Crystal; Symmetry; Case; experiment; Functional; Remark; Result
MoO2Cl adsorbed on Si-terminated hexagonal MoSi2(10-11); -; -; -; r²SCAN+rVV10//rev-vdW-DF2; the same calculation in rev-vdW-DF2 missed its lab check on binding energies; "harmonic free energy of adsorption at 10 Pa (200 °C) -3.61 eV; harmonic free energy of adsorption at 10 Pa (300 °C) -3.30 eV; harmonic free energy of adsorption at 10 Pa (400 °C) -3.00 eV"
bare TiN(100); -; "reaction RuO4 → RuO3* + O* at a full inhibitor layer of N,N-dimethylaniline (bound by PhNMe2 → C8H10N* + ½ H2; 2.2 per nm²), less one molecule per cell,, 1.78 nm² cell, gas at 10 Pa"; -; transition-state theory on r²SCAN+rVV10; "not checked against measurements; from a constrained structure, not a true saddle; its electronic state is in doubt; with estimated vibrations"; log10 of the reaction probability per collision (250 °C) 0.0
insertion reaction YCl3 + SiH2 → Y(SiH2Cl)Cl2 in the gas phase; -; -; -; collision theory for hard spheres 5 Å across; "not checked against measurements; no saddle was found, and the real rate may be far lower; may be far slower at low pressure"; "log10 of an upper bound on the rate constant in cm³ molecule⁻¹ s⁻¹ (100 °C, high-pressure limit) -9.4; log10 of an upper bound on the rate constant in cm³ molecule⁻¹ s⁻¹ (200 °C, high-pressure limit) -9.3; log10 of an upper bound on the rate constant in cm³ molecule⁻¹ s⁻¹ (300 °C, high-pressure limit) -9.3; log10 of an upper bound on the rate constant in cm³ molecule⁻¹ s⁻¹ (400 °C, high-pressure limit) -9.2"
Zn at the Σ5 (310)[001] symmetric tilt grain boundary in fcc Rh; -; substituting on the most open Rh site, one solute atom per 0.91 nm²; -; DFT-r2SCAN; this method missed its lab check; segregation energy from a substitutional site in bulk Rh (negative if bound) -0.11 eV
amorphous phase of SiO2; -; one CH4 molecule, at one cell's bottleneck, in a ring of 8 Si and 8 O atoms, centred 2.02 Å from the nearest atom of the undisturbed glass, closest contact H to O 2.14 Å, at the transition state; -; r²SCAN+rVV10; a learned potential made the glass; "harmonic wavenumber of the guest with the glass held still (highest mode) 3300 cm-1; harmonic wavenumber of the guest with the glass held still (2nd highest mode) 3220 cm-1; harmonic wavenumber of the guest with the glass held still (3rd highest mode) 3190 cm-1; harmonic wavenumber of the guest with the glass held still (4th highest mode) 3080 cm-1; harmonic wavenumber of the guest with the glass held still (5th highest mode) 1570 cm-1; harmonic wavenumber of the guest with the glass held still (6th highest mode) 1540 cm-1"
aqueous [AsO2(HO2)(OH)]⁻; -; "tetrahedral, singlet, ligand bound by 1 O, protonated at O; ligand, in any protonation state: peroxide"; -; B3LYP-D4/C-PCM with no outer waters; -; "bond length from As to the ligand's O 1.837 Å; bond length from As to oxo 1.654 Å; bond length from As to hydroxide 1.779 Å"
dissociative attachment process e + SOBr → O⁻ + SBr in the gas phase; -; -; -; CCSD(T)//ωB97X-D3(BJ); not checked against measurements; thermochemical threshold energy at 0 K 3.17 eV
the gas-phase dissociative ionization e⁻ + SnMe3(CH2tBu) → SnMe3 + CH2tBu⁺ (rearranged) + 2 e⁻; -; -; -; PBE0-D3(BJ)//ωB97X-D3(BJ); not checked against measurements; thermochemical threshold energy at 0 K 9.19 eV
MoF6(ads) → MoF5(ads) + F(ads) on the Mo(110) surface; -; -; -; r²SCAN+rVV10//rev-vdW-DF2; "the same calculation in rev-vdW-DF2 missed its lab check; an adsorbed state has a lower form, perhaps behind a barrier; the saddle is mainly another motion than the bond's breaking"; activation barrier from the adsorbed reactant 0.56 eV
B20 RuSi; -; selenium incorporated on the silicon sublattice (Se_Si); -; DD-RSH-CAM; "a charge may not be stable; a further charge may be stable; this method missed its lab check"; highest stable charge 2 e
Al in place of Si in the a-SiO2 stack between Mo(110) electrodes, with an added 1.8 O/nm²; -; 9.2 Å from the electrode's outer plane at interface 1, in the amorphous SiO2, at a site bonded to 4 O, 8.9×10¹³ per cm²; -; DFT-r2SCAN; "one site in one model; includes a wider rearrangement of the stack; a lone defect's would differ; not checked against measurements"; formation energy at the electrode's Fermi level (against fcc Al and Si) 0.17 eV
monoclinic ZrO2; No. 14; zinc interstitial defect (Zn_i); -; r²SCAN with HSE06 band edges; "a further charge may be stable; a lower state may be missing"; "highest stable charge 2 e; lowest stable charge 0.00 e"
restructured amorphous InGaZnO4 bearing OH groups, of which 3.4 per nm² have been replaced with bromine; -; removal of one surface atom as GaBr3(g), 1.16 nm² cell; -; HSE06//r²SCAN+rVV10; "not checked against measurements; a rebuilt layer, which a real surface needn't reach; an upper bound; one patch of a glass that a learned potential made"; removal energy (at the easiest site found, with any ligands taken from the surface) 4.71 eV
amorphous-phase HfOF2; -; reaction Hf* + 4 F* + 3 SiCl4(g) → Hf vacancy + HfFCl3(g) + 3 SiFCl3(g) at a top Hf atom (originally bonded to 6 F), 1.39 nm² cell; -; rev-vdW-DF2//r²SCAN+rVV10; "r2SCAN+rVV10 missed its lab check on which materials etch; one site of one small amorphous model"; overall reaction energy per atom removed 1.44 eV
V2AlC; No. 194; neutral aluminum vacancy (Vac_Al), removed Al referred to the pure element; -; r²SCAN+rVV10 on rescaled r²SCAN geometries; not checked against measurements; formation energy 3.13 eV
fluorinated hexagonal La2O3(0001), with 15.0 F per nm²; -; "band of the skeletal bend at La bonded to five F and three O (mixed with the antisymmetric La-O stretch of O bonded to three La; the higher in wavenumber of 2 such; one mode per cell), 1.2 nm² cell"; -; r²SCAN+rVV10; "such values missed their lab check in r2SCAN+rVV10; one of several forms of this termination"; harmonic wavenumber 483 cm-1
gas-phase reaction [Bi(OH)3]2 → 2 Bi(OH)3; -; -; -; a collision-limit estimate on ωB97M(2)//PBE0-D3(BJ); not checked against measurements; "log10 of an upper bound on the high-pressure rate constant in s⁻¹ (200 °C) 9.4; log10 of an upper bound on the high-pressure rate constant in s⁻¹ (300 °C) 11.2; log10 of an upper bound on the high-pressure rate constant in s⁻¹ (400 °C) 12.4"
amorphous InZnO_x (In/Zn = 5/1); -; In atom (bonded to 5 O at 2.06 to 2.16 Å), defect-free, quenched sample 2; -; LAK on r²SCAN geometries; "such values missed their lab check, which had only other elements; a learned potential made the glass"; quadrupole coupling C_Q of ¹¹⁵In -57 MHz
the gas-phase dissociative electron attachment e⁻ + PdCl2(PMe3) → PdCl(PMe3) + Cl⁻; -; -; -; r²SCAN-D4//ωB97X-D3(BJ); not checked against measurements; thermochemical threshold energy at 0 K -0.03 eV
interstitial Mg solute atom in organically modified silicate glass (SiCOH) with two methyl groups to every three Si; -; mean over cells' lowest sites; -; DD-PBE0 on r²SCAN geometries; "not checked against measurements; the glass is a bond-switching model"; transition level above valence band (+2/0) 5.90 eV
gas-phase ion-pair formation e⁻ + SiCl2(SMe2) → SiCl(SMe2)⁺ + Cl⁻ + e⁻; -; -; -; B2GP-PLYP-D3(BJ)//ωB97X-D3(BJ); not checked against measurements; thermochemical threshold energy at 0 K 6.88 eV
the gas-phase dissociative ionization e⁻ + AlH2(NCO) → AlH2 + NCO⁺ + 2 e⁻; -; -; -; r²SCAN-D4//ωB97X-D3(BJ); not checked against measurements; thermochemical threshold energy at 0 K 16.88 eV
5-layer stack of BN in Ab Bc Ca Ac Cb stacking; -; sites lettered from the bottom, anions in capitals; -; r²SCAN+rVV10; not checked against measurements; "interlayer binding energy (per interface) 21.47 meV/Å²; electrostatic potential step (vacuum above minus below) 364.9 mV; out-of-plane 2D polarization (positive upward) 3.231 pC/m"
zinc-blende InP; -; iron incorporated on the indium sublattice (Fe_In), net spin 5 μB at charge 0 and 4 μB at charge -1; InP (F-43m): defect level above the valence band = 0.73 eV (for Fe, acceptor), defect level below the conduction band = 0.58 eV (for Fe, acceptor, most probable value); DFT-HSE06; this level is far from its measurements; "transition level above valence band (0/-1) 0.58 eV; transition level below conduction band (0/-1) 0.77 eV"